Calculated properties

Calculations on thermal ALD of Rh on Rh(111) from Rh(hfac)(CO)2, then CH3CH2I, then H2 (doses: 10 Pa for 2 s then 100 Pa for 10 s then 100 Pa for 10 s, with 5 s purges, hfac: hexafluoroacetylacetonate) with a mean-field microkinetic model on RPBE//rev-vdW-DF2 (worse than guessing on published processes) (remark: this model missed its lab check; the model has no sink for the precursor's carbon, so any that stays limits growth; no growth of Rh; that may be false, as this functional puts deposition too far uphill) yield a net Rh growth per cycle at 100 °C of 0.00 atoms/nm².